DFT results

Within r2SCAN, a Co substitutional on Mg in chalcopyrite magnesium silicon diphosphide (on 1 of 16 sublattice sites) is found to have a net magnetic moment of the simulation cell (spin only) of 3 μ_B and a largest local magnetic moment (spin contribution) of 2.258 μ_B.
The neutral Ba vacancy (site 2 of 2) in Cr2NbBa3O9 (space group P-3m1) (cell size N_atoms = 30) was studied in r2SCAN, where its net magnetic moment of the simulation cell (spin only) equals 0.538 μ_B and its largest local magnetic moment (spin contribution) equals 2.437 μ_B.
Within vdW-DF2, a neutral Ga antisite on the P site (site 1 of 3) in Ga2In3P5 (space group Imm2) (cell size N_atoms = 30) (remark: doubtful) is found to have a net magnetic moment of the simulation cell (spin only) of 0.330 μ_B and a largest local magnetic moment (spin contribution) of 0.047 μ_B.
A neutral O self-interstitial in Sr2BaO (space group Fd-3m) (cell size N_atoms = 32) was studied in r2SCAN (remark: doubtful: the moment doesn't fit the electron count, so bands are partly filled on this k-mesh), where its net magnetic moment of the simulation cell (spin only) equals 4.709 μ_B and its largest local magnetic moment (spin contribution) equals 0.646 μ_B.
Within r2SCAN, the neutral F vacancy in GaTl2LiF6 (space group P-3m1) (cell size N_atoms = 30) is found to have a net magnetic moment of the simulation cell (spin only) of 1 μ_B and a largest local magnetic moment (spin contribution) of 0.135 μ_B.
Within OFR2, a neutral Pt antisite on the Ag site in AgPt2S3 (space group P-3m1) (cell size N_atoms = 36) (remark: doubtful: the moment doesn't fit the electron count, so bands are partly filled on this k-mesh) is found to have a net magnetic moment of the simulation cell (spin only) of 0.704 μ_B and a largest local magnetic moment (spin contribution) of 0.208 μ_B.
Within r2SCAN, a Bi substitutional on S (site 1 of 4) in RbSbS2 (space group P-1) (on 1 of 16 sublattice sites) is found to have a net magnetic moment of the simulation cell (spin only) of 1 μ_B and a largest local magnetic moment (spin contribution) of 0.450 μ_B.
Within LDA, Hg substituting for Cu in chalcopyrite CuAlS2 (space group I-42d) (6.25% Hg) (remark: doubtful: the moment doesn't fit the electron count, so bands are partly filled on this k-mesh) is found to have a net magnetic moment of the simulation cell (spin only) of 0.745 μ_B and a largest local magnetic moment (spin contribution) of 0.184 μ_B.
Cd substituting for In (4-fold site) in MgZnIn4O8 (space group R3m) (25% Cd) was studied in SCAN+rVV10, where its net magnetic moment of the simulation cell (spin only) equals 1 μ_B and its largest local magnetic moment (spin contribution) equals 0.155 μ_B.
Within HSE06, a Ca substitutional on Mn (5-fold site) in trimanganese dinitride (Mn3N2) (space group I4/mmm) (on 1 of 24 sublattice sites) is found to have a net magnetic moment of the simulation cell (spin only) of 3.939 μ_B and a largest local magnetic moment (spin contribution) of 3.801 μ_B.
A S substitutional on Cl (site 2 of 2) in nickelous chloride (NiCl2) (space group P63mc) (on 1 of 16 sublattice sites) was studied in r2SCAN+rVV10, where its net magnetic moment of the simulation cell (spin only) equals 15 μ_B and its largest local magnetic moment (spin contribution) equals 1.592 μ_B.
The neutral B vacancy (3-fold site) in KBOC (K3B6O10Cl) (space group R3m) (cell size N_atoms = 60) was studied in r2SCAN, where its net magnetic moment of the simulation cell (spin only) equals 1 μ_B and its largest local magnetic moment (spin contribution) equals 0.633 μ_B.
Within PBEsol, an Y substitutional on Ca in beta-CaB2H8 (space group P42/m) (on 1 of 4 sublattice sites) is found to have a net magnetic moment of the simulation cell (spin only) of 1 μ_B and a largest local magnetic moment (spin contribution) of 0.230 μ_B.
Pb substituting for Li (next to 1 As, 3 Li and 2 Sb) in Cs2Li4AsSb (space group Pmm2) (1 in 16) was studied in SOGGA (remark: doubtful), where its net magnetic moment of the simulation cell (spin only) equals 0.242 μ_B and its largest local magnetic moment (spin contribution) equals 0.028 μ_B.
Within HSE06, the neutral Se vacancy (next to 3 V) in VMnSe3 (space group Pm) (cell size N_atoms = 30) is found to have a net magnetic moment of the simulation cell (spin only) of 0.001 μ_B and a largest local magnetic moment (spin contribution) of 4.278 μ_B.
Ag substituting for Rh (next to 12 Rh) in Rh7Co (space group Fm-3m) (1 in 28) was studied in HSE06 (remark: not the ground state; doubtful), where its net magnetic moment of the simulation cell (spin only) equals 15.8 μ_B.